Calculated properties

## HoRuGa<sub>3</sub> (space group Pm-3m)
r²SCAN results
plasma frequency: 3.6 eV
r.m.s. band velocity at the Fermi level: 0.49 ×10⁶ m/s
spin-summed Fermi-level DOS: 0.35 per eV per atom
electron-phonon coupling parameter λ<sub>ep</sub>: 0.41
λ<sub>tr</sub>: 0.43
energy below which phonons contribute 50% of the transport coupling constant λ<sub>tr</sub>: 14 meV